First-principles data

one Al adatom on free-standing 1L 1H-MoS₂ with one substitutional Nb (Nb_Mo) (adatom at its adsorption site, supercell with 81 sheet atoms) was studied in HSE06+rVV10 on r²SCAN+rVV10 geometries, where its HOMO level, with the atom-side vacuum level as zero equals -6.14 eV and its bottom empty electronic level, measured from the vacuum level on the side where the atom sits equals -4.10 eV.
A Zn atom (bonded to 4 O; 3.31 Å from the defect) at interstitial H (charge +1; as a hydroxyl; nearest metals Zn at 2.5 Å, Zn at 2.5 Å, In at 2.7 Å, Ga at 3.0 Å and Ga at 3.0 Å) in InGaZnO₄ quenched into the amorphous state at 270 K ps⁻¹ was studied in DFT-r2SCAN (remark: such values missed their lab check; a learned potential made the glass), where its ⁶⁷Zn quadrupole coupling constant (C_Q) equals -16.8 MHz and its asymmetry parameter η of the electric field gradient tensor equals 0.88.
the aqueous reaction H2F2O2Si2 (SMILES F[Si]1(F)O[SiH2]O1) + H2O → SiF2(OH)(OSiH2OH) (undissociated molecules at 1 mol/L in pure water, no explicit solvent) was studied in ωB97M-V/C-PCM//B3LYP-D4 (remark: checked against only a few measurements), where its Gibbs free energy of reaction at 25 °C equals -109.1 kJ/mol.
gaseous CoF(OH) (name: fluoro(hydroxo)cobalt) was studied in CCSD(T)//ωB97X-D3(BJ) (remark: not checked against measurements; not a one-electron transition, so may not be a spectrum's first strong band), where its vertical IP equals 10.50 eV.